DFT results

G0W0 with spin-orbit coupling predicts that Sr3SnN3 (R-3) has a calculated band gap of 1.20 eV.
HSE predicts that Mn2NaO11P3 (C2/c) has a calculated band gap of 2.95 eV.
r²SCAN predicts that SrCa4O5 (I4/m) (temperature: 300, carriers: electrons, doping: 19) has a longitudinal modulus, as AMSET was given it of 211 GPa.
r²SCAN gives the (112) PtZn3 surface (I4/mmm) a surface energy of 1.17 J/m².
r²SCAN predicts that Li3Mg4Zn2 (P-3m1) has a density of 2.55 g/cm³, an energy above competing phases of 3 meV/atom, a cohesive energy of 1.74 eV/atom and a states at Fermi level of 0.29 per eV per atom.
r²SCAN gives Y4ZnGa3 (Im-3m) a calculated band gap of 0.00 eV.
r²SCAN+rVV10 predicts that the (101) S7Tb5 surface (C2/m) has a work function of 3.95 eV.
r²SCAN predicts that Bi3CaO6 (R-3) has a contrast of the reflectance between polarisations at 633 nm of 6 points.